DFT results

* the reaction Ni(CH3CH(CH3)NC(CH2)NCH(CH3)CH3)(iPr-amd)* → Ni(iPr-amd)* + CH3CH(CH3)NC(CH2)NCH(CH3)CH3* on Si-terminated NiSi2(111), iPr-amd: N,N'-diisopropylacetamidinate: optB88-vdW//rev-vdW-DF2 (remark: this method puts whole depositions too far uphill) reaction energy (each species adsorbed separately) -1.15 eV
* H2* → 2 H* on EtCp-precovered Ir(111) (2.5 EtCp/nm²), periodic surface cell of 1.61 square nanometres: optB88-vdW//rev-vdW-DF2 (remark: not checked against measurements; it may split as it lands) reaction energy (each species adsorbed separately) -0.67 eV
* surface reaction NO(ads) → N(ads) + O(ads) on hexagonal MoSi2(10-11) with Si termination: optB88-vdW//rev-vdW-DF2 (remark: not checked against measurements) reaction energy (each species adsorbed separately) -2.45 eV
* elementary step CH2CHCCH* → CH2CHCC* + H* at the Al/Ir-terminated (110) surface of IrAl: RPBE//rev-vdW-DF2 (remark: not checked against measurements) reaction energy (each species adsorbed separately) 0.61 eV
* Al(CH3)2* → Al(CH3)* + CH3* on Al-terminated θ-CuAl2(001): rev-vdW-DF2 (remark: this method puts whole depositions too far uphill) reaction energy (each species adsorbed separately) -0.16 eV
* the reaction ZnF* → Zn* + F* on Mo(110): r2SCAN+rVV10//rev-vdW-DF2 (remark: this method puts whole depositions too far uphill) reaction energy (each species adsorbed separately) -0.38 eV
* reaction Al(CH3)(Cp)* → Al(Cp)* + CH3* on Al/Sc-terminated Al3Sc(111): r2SCAN+rVV10//rev-vdW-DF2 (remark: this method puts whole depositions too far uphill) reaction energy (each species adsorbed separately) -0.19 eV
* amorphous HfO2 with 6.7 OH per nm², reaction O-H* + HfI4 → O-HfI3* + HI at a full inhibitor layer of butanethiol (bound by BuSH + OH* → C4H9S* + H2O; 3.3 per nm²), less one molecule per cell,, 1.19 nm² cell: HSE06-D3(BJ)//r2SCAN+rVV10 (remark: not checked against measurements; one patch of a glass that a learned potential made) reaction energy (from the separated reactants to the adsorbed products) -1.31 eV
* non-crystalline TiO2, reaction Ti-O + NH3 → Ti-NH2 + H-O of one molecule with one Ti-O bond, search over bonds of this kind, lowest result: r2SCAN+rVV10 (remark: this method missed its lab check on reaction energies; a learned potential made the glass; the search is unsure in glasses with a metal; the attacked bond doesn't fully break) reaction energy (from the free gas and the empty glass, negative if favourable) -0.34 eV
* elementary step cyclo[CCCH2CHCHCHCH2CH]* → cyclo[CCCH2CHCHCCH2CH]* + H* on the Rh(111) surface: rev-vdW-DF2 (remark: not checked against measurements) reaction energy (each species adsorbed separately) -0.08 eV
* reaction CoCp(CO)2* + O* → Co(cyclo[CCHCHCHCH])(CO)2* + OH* on Co(0001): optB88-vdW//rev-vdW-DF2 (remark: this method puts whole depositions too far uphill) reaction energy (each species adsorbed separately) 0.30 eV
* the reaction SiF3I* → SiF2I* + F* on Si-terminated IrSi(011) (axes b < a < c): optB88-vdW//rev-vdW-DF2 (remark: not checked against measurements) reaction energy (each species adsorbed separately) -1.50 eV
* bare C54-phase TiSi2(001), reaction [C4H7O]* + Hf(NMe2)4 → NMe2* + [C4H7O]Hf(NMe2)3* (Hf(NMe2)4 = tetrakis(dimethylamido)hafnium) at a full inhibitor layer of butanal (bound by butanal → C4H7O* + H*; 3.8 per nm²), 1.57 nm² periodic slab model: rev-vdW-DF2//r2SCAN+rVV10 (remark: not checked against measurements; other bonds change too; the slab has a lower form) reaction energy (from the separated reactants to the adsorbed products) 0.28 eV
* the reaction SiF3N(CH3)2* → N(CH3)2* + SiF3* on Si-terminated CoSi2(111): r2SCAN+rVV10//rev-vdW-DF2 (remark: not checked against measurements) reaction energy (each species adsorbed separately) -0.86 eV
* SiBrI(ads) → SiBr(ads) + I(ads) on Si-terminated NbSi2(10-12): RPBE//rev-vdW-DF2 (remark: not checked against measurements) reaction energy (each species adsorbed separately) -0.96 eV
* elementary step Si2H6* → SiH3SiH2* + H* on Si-covered Ru(0001) with 11.8 preadsorbed Si atoms per nm², periodic surface cell of 1.02 square nanometres: rev-vdW-DF2 (remark: not checked against measurements; the surface itself rearranges; the layer rearranges into a lower form than its reference; the layer has a lower arrangement that the search missed) reaction energy (each species adsorbed separately) -1.55 eV